DFT results

At the r²SCAN+rVV10 level, the band of the O-H stretch of weakly hydrogen-bonded OH bonded to Si (the higher in wavenumber of 2 such; one mode per cell) at the reacting site after the step O-H* + MoCl5 → O-MoCl4* + HCl on α-cristobalite SiO2(101) with a single-silanol density of 4.9 nm⁻² (1.6 nm² cell) (remark: not checked against measurements; the product may have lower forms) shows an infrared intensity I⊥ (per cell, field perpendicular to the surface plane) of 5.3 km/mol.